Simulation summary

HfO₂:(La,Nb) in the polar Pca2₁ phase, on 6.25% and 6.25% of cation sites respectively, in-plane lattice fixed to the polar phase's (001) plane at -2% biaxial strain, most stable orientation of this phase, one Hf₂₈La₂Nb₂O₆₄ special quasirandom structure
functional: HSE06 on r2SCAN+rVV10 geometries
remark: not checked against measurements
total energy difference with respect to the Pca2_1 ferroelectric film: -31.0 meV per formula unit

Gd-doped monoclinic HfO₂ (P21/c) with Gd on 12.5% of cation sites and charge-compensating vacancies on 3.12% of O sites, in-plane lattice fixed to the polar phase's (001) plane at +2% biaxial strain, most stable orientation of this phase, one Hf₂₈Gd₄O₆₂ special quasirandom structure
functional: HSE06 on r2SCAN+rVV10 geometries
remark: not checked against measurements
total energy difference with respect to the Pca2_1 ferroelectric film: -59.7 meV per formula unit

Hf₀.₅Zr₀.₅O₂:Er (Pca2₁, 6.25% cation-site substitution, 1.56% of O sites vacant for charge balance), in-plane lattice fixed to the polar phase's (001) plane at 0% biaxial strain, most stable orientation of this phase, one Hf₁₅Zr₁₅Er₂O₆₃ special quasirandom structure
functional: HSE06 on r2SCAN+rVV10 geometries
remark: not checked against measurements
total energy difference with respect to the Pca2_1 ferroelectric film: 0.0 meV per formula unit

Y-doped monoclinic Hf₀.₅Zr₀.₅O₂ (P21/c) with Y on 12.5% of cation sites and charge-compensating vacancies on 3.12% of O sites, in-plane lattice fixed to the polar phase's (001) plane at -2% biaxial strain, most stable orientation of this phase, one Hf₁₄Zr₁₄Y₄O₆₂ special quasirandom structure
functional: r2SCAN+rVV10
remark: not checked against measurements
total energy difference with respect to the Pca2_1 ferroelectric film: 1.3 meV per formula unit

tetragonal (P42/nmc) Hf0.5Zr0.5O2 with Ce on 12.5% of the cation sites, clamped to the polar phase's (111) plane at 0% biaxial strain, in its own lowest orientation, one quasi-random Hf14Zr14Ce4O64 cell
functional: r2SCAN
remark: the same calculation in r2SCAN+rVV10 missed its lab check; the tetragonal cell is distorted, and is tetragonal only on average
total energy difference with respect to the Pca2_1 ferroelectric film: 32.3 meV per formula unit

HfO₂:Sc (Pca2₁, 12.5% cation-site substitution, 3.12% of O sites vacant for charge balance), in-plane lattice fixed to the polar phase's (111) plane at -2% biaxial strain, most stable orientation of this phase, one Hf₂₈Sc₄O₆₂ special quasirandom structure
functional: r2SCAN
remark: not checked against measurements
total energy difference with respect to the Pca2_1 ferroelectric film: -1.2 meV per formula unit

Er-doped monoclinic ZrO₂ (P21/c) with Er on 6.25% of cation sites and charge-compensating vacancies on 1.56% of O sites, in-plane lattice fixed to the polar phase's (001) plane at -2% biaxial strain, most stable orientation of this phase, one Zr₃₀Er₂O₆₃ special quasirandom structure
functional: LDA
remark: not checked against measurements
total energy difference with respect to the Pca2_1 ferroelectric film: -13.2 meV per formula unit

tetragonal (P42/nmc) Hf0.5Zr0.5O2 with Mg on 6.25% of the cation sites and compensating vacancies on 3.12% of the O sites, clamped to the polar phase's (111) plane at 0% biaxial strain, in its own lowest orientation, one quasi-random Hf15Zr15Mg2O62 cell
functional: PBEsol
remark: the same calculation in r2SCAN+rVV10 missed its lab check; the tetragonal cell is distorted, and is tetragonal only on average
total energy difference with respect to the Pca2_1 ferroelectric film: 2.1 meV per formula unit

non-polar orthorhombic HfO₂ (space group Pbcn) doped with 3.12 cat.% Be and charge-balanced by oxygen vacancies on 1.56% of oxygen sites, in-plane lattice fixed to the polar phase's (001) plane at 0% biaxial strain, most stable orientation of this phase, one Hf₃₁BeO₆₃ special quasirandom structure
functional: r2SCAN+rVV10
remark: not checked against measurements
total energy difference with respect to the Pca2_1 ferroelectric film: 83.7 meV per formula unit

P21/c phase of ZrO₂, epitaxially strained to the (101) plane of the polar phase at -2% biaxial strain, in its own lowest-energy orientation
functional: LDA
remark: not checked against measurements; the monoclinic phase is strongly distorted
total energy difference with respect to the Pca2_1 ferroelectric film: 41.1 meV per formula unit

ZrO₂:In (Pca2₁, 6.25% cation-site substitution, 1.56% of O sites vacant for charge balance), in-plane lattice fixed to the polar phase's (111) plane at 0% biaxial strain, most stable orientation of this phase, one Zr₃₀In₂O₆₃ special quasirandom structure
functional: LDA
remark: not checked against measurements
total energy difference with respect to the Pca2_1 ferroelectric film: 0.0 meV per formula unit

ZrO₂:Ga (Pca2₁, 6.25% cation-site substitution, 1.56% of O sites vacant for charge balance), in-plane lattice fixed to the polar phase's (111) plane at +3% biaxial strain, most stable orientation of this phase, one Zr₃₀Ga₂O₆₃ special quasirandom structure
functional: r2SCAN+rVV10
remark: not checked against measurements; the polar phase is strongly distorted; the best-oriented polar phase is strongly distorted
total energy difference with respect to the Pca2_1 ferroelectric film: 0.0 meV per formula unit

La-doped monoclinic ZrO₂ (P21/c) with La on 6.25% of cation sites and charge-compensating vacancies on 1.56% of O sites, in-plane lattice fixed to the polar phase's (001) plane at -2% biaxial strain, most stable orientation of this phase, one Zr₃₀La₂O₆₃ special quasirandom structure
functional: r2SCAN
remark: not checked against measurements
total energy difference with respect to the Pca2_1 ferroelectric film: -14.2 meV per formula unit

tetragonal (P42/nmc) ZrO2 with Ga on 12.5% of the cation sites and compensating vacancies on 3.12% of the O sites, clamped to the polar phase's (111) plane at +2% biaxial strain, in its own lowest orientation, one quasi-random Zr28Ga4O62 cell
functional: r2SCAN
remark: the same calculation in r2SCAN+rVV10 missed its lab check; the polar phase is strongly distorted; the tetragonal cell is distorted, and is tetragonal only on average
total energy difference with respect to the Pca2_1 ferroelectric film: -24.6 meV per formula unit

tetragonal (P42/nmc) HfO2 with La on 6.25% of the cation sites and Ta on 6.25% of the cation sites, clamped to the polar phase's (001) plane at -2% biaxial strain, in its own lowest orientation, one quasi-random Hf28La2Ta2O64 cell
functional: HSE06 on r2SCAN+rVV10 geometries
remark: the same calculation in r2SCAN+rVV10 missed its lab check; the tetragonal cell is distorted, and is tetragonal only on average
total energy difference with respect to the Pca2_1 ferroelectric film: 7.3 meV per formula unit

non-polar orthorhombic (Pbcn) HfO2 with Er on 6.25% of the cation sites and compensating vacancies on 1.56% of the O sites, clamped to the polar phase's (001) plane at -2% biaxial strain, in its own lowest orientation, one quasi-random Hf30Er2O63 cell
functional: r2SCAN
remark: not checked against measurements
total energy difference with respect to the Pca2_1 ferroelectric film: 16.9 meV per formula unit

tetragonal (P42/nmc) HfO2 with Y on 6.25% of the cation sites and compensating vacancies on 1.56% of the O sites, clamped to the polar phase's (111) plane at +3% biaxial strain, in its own lowest orientation, one quasi-random Hf30Y2O63 cell
functional: LDA
remark: the same calculation in r2SCAN+rVV10 missed its lab check; the tetragonal cell is distorted, and is tetragonal only on average
total energy difference with respect to the Pca2_1 ferroelectric film: -13.3 meV per formula unit

Ca-doped monoclinic HfO₂ (P21/c) with Ca on 6.25% of cation sites and charge-compensating vacancies on 3.12% of O sites, in-plane lattice fixed to the polar phase's (001) plane at -2% biaxial strain, most stable orientation of this phase, one Hf₃₀Ca₂O₆₂ special quasirandom structure
functional: LDA
remark: not checked against measurements
total energy difference with respect to the Pca2_1 ferroelectric film: -14.3 meV per formula unit

Hf₀.₅Zr₀.₅O₂:Mg (Pca2₁, 3.12% cation-site substitution, 1.56% of O sites vacant for charge balance), in-plane lattice fixed to the polar phase's (001) plane at +3% biaxial strain, most stable orientation of this phase, one Zr₁₆Hf₁₅MgO₆₃ special quasirandom structure
functional: LDA
remark: not checked against measurements
total energy difference with respect to the Pca2_1 ferroelectric film: -22.8 meV per formula unit

Hf₀.₅Zr₀.₅O₂:(Al,Ta) in the polar Pca2₁ phase, on 6.25% and 6.25% of cation sites respectively, in-plane lattice fixed to the polar phase's (001) plane at -2% biaxial strain, most stable orientation of this phase, one Hf₁₄Zr₁₄Al₂Ta₂O₆₄ special quasirandom structure
functional: HSE06 on r2SCAN+rVV10 geometries
remark: not checked against measurements
total energy difference with respect to the Pca2_1 ferroelectric film: -19.6 meV per formula unit

P21/c phase of Hf₀.₅Zr₀.₅O₂, in-plane lattice fixed to the polar phase's (011) plane at -1% biaxial strain, most stable orientation of this phase, one Hf₁₆Zr₁₆O₆₄ special quasirandom structure
functional: r2SCAN
remark: not checked against measurements
total energy difference with respect to the Pca2_1 ferroelectric film: -0.8 meV per formula unit